Simulation summary

crystal; system; theory; remark; result
outward diffusion of H at the ferromagnetic Co(0001) surface; H adlayer of 14.7 atoms nm⁻² (7 per cell), least tightly bound atom moving from its most stable site in the top 2.15 Å back to the most stable site on the surface, others staying on the surface, no tunneling; rev-vdW-DF2 + harmonic transition-state theory; "not checked against measurements; the saddle leads to a state with another adatom moved"; "log10 of the rate coefficient in 1/s at 200 °C 10.4; log10 of the rate coefficient in 1/s at 300 °C 10.9; log10 of the rate coefficient in 1/s at 400 °C 11.2"
clean h-La2O3(0001) surface; F atom (bonded to 4 La of the surface) of reacted MoF6 (split into F5MoO (with O from the slab, on La) and F (on La)), coverage = 0.83/nm2; r2SCAN ΔSCF on r2SCAN+rVV10 geometries; "its lab check passed, but had no case like this; other products may be lower; a little less sure, as it converged slowly"; F 1s binding energy (referenced to the vacuum level of the adsorbate-free surface, calibrated to one measured line) 689.20 eV